First-principles data

trigonal Al₂Cd₂MgCa (P-3m1) / DFT-PBEsol / formation energy per atom -0.15 eV atom⁻¹
tetragonal CdCuAgSiSe₄ (I-4) / DFT-PBEsol / formation energy per atom -0.34 eV atom⁻¹
tetragonal Ga₄MnNi₃La₂ (P-4m2) / PET-OMat-S (machine-learned potential) / formation energy per atom -0.48 eV atom⁻¹
cubic CdPo (F-43m) / PBEsol+SOC / formation energy per atom -0.11 eV atom⁻¹
orthorhombic Ge₃Si₅ (Fmm2) / DFT-HSE06 (remark: doubtful: it includes the strain energy of another functional's geometry) / formation energy per atom 0.01 eV atom⁻¹
rhombohedral CaSrCsO₆Cl (R3) / DFT-PBEsol / formation energy per atom -1.21 eV atom⁻¹
Rh3Ni5 (I-4m2) / rMS-RPBEl (remark: doubtful: it includes the strain energy of another functional's geometry) / formation energy per atom 0.05 eV atom⁻¹
CdSc4P4Se (R3m) / DFT-r2SCAN / formation energy per atom -1.09 eV atom⁻¹
monoclinic BiK₅O₅ (C2/m) / DFT-PBEsol / formation energy per atom -1.28 eV atom⁻¹
orthorhombic Ga₅Co₂Ba (Immm) / SevenNet-l3i5 (machine-learned potential) / formation energy per atom -0.38 eV atom⁻¹
trigonal TcCs₂F₆ (P-3m1) / PET-MAD-S 1.6 (machine-learned potential) / formation energy per atom -2.67 eV atom⁻¹
hexagonal Fe₆PtMn (P-6m2) / MACE-MPA-0 (machine-learned potential) / formation energy per atom 0.05 eV atom⁻¹
Sr3Mg2Ag2As4 (P-3m1) / DFT-PBEsol / formation energy per atom -0.87 eV atom⁻¹
hexagonal GaZn₃Pd₂Sc₃ (P-6) / PBEsol+D3(BJ)-ATM / formation energy per atom -0.66 eV atom⁻¹
rhombohedral MoZrN₂ (R-3m) / MACE-MPA-0 (machine-learned potential) / formation energy per atom -0.90 eV atom⁻¹
monoclinic Au₃POSe₃ (Cm) / DFT (LDA) (remark: doubtful: it includes the strain energy of another functional's geometry) / formation energy per atom -0.15 eV atom⁻¹
cubic TaK₂Br₆ (Fm-3m) / DFT-PBEsol / formation energy per atom -1.40 eV atom⁻¹
monoclinic Au₅Cr (C2/m) / DFT-r2SCAN (remark: doubtful: it includes the strain energy of another functional's geometry) / formation energy per atom -0.04 eV atom⁻¹
Li2HgSiS2Se2 (Fmm2) / DFT-HSE06 / formation energy per atom -0.90 eV atom⁻¹
monoclinic Al₂Ga₄Ca₃ (C2/m) / DFT-PBEsol / formation energy per atom -0.45 eV atom⁻¹
monoclinic BiAgCa₂Te₄ (P2/m) / optPBE-vdW / formation energy per atom -0.85 eV atom⁻¹
AgCu3Al6 (P3m1) / WC (remark: doubtful: it includes the strain energy of another functional's geometry) / formation energy per atom -0.09 eV atom⁻¹
tetragonal NiCs₂F₅ (P4/mmm) / rMS-RPBEl (remark: doubtful: it includes the strain energy of another functional's geometry) / formation energy per atom -2.20 eV atom⁻¹
rhombohedral Hg₂Cd₅Te₇ (R3m) / MS-PBEl (remark: doubtful: it includes the strain energy of another functional's geometry) / formation energy per atom -0.39 eV atom⁻¹